## elemental silicon (Si), N in an interstitial position, charge 0, spin 1/2, about Cs symmetry, nucleus: Si with 1 N at 1.73 Å and 3 Si at 2.29 to 2.65 Å, with the most spin
r2SCAN on HSE06 geometries results
remark: the isotropic part lacks core polarization
isotropic ²⁹Si hyperfine parameter A_iso: -196 MHz
b(²⁹Si) (A∥ = a + 2b): -47.8 MHz